We ran r2SCAN meta-GGA on RbCu2S3 (space group C2/m) and found that its weight loss as sulfur in the first decomposition step is 3.1 %.
When AgHg2GaS4 (space group I-42m) is calculated with r2SCAN meta-GGA, the weight loss as sulfur in the first decomposition step is 9.1 %.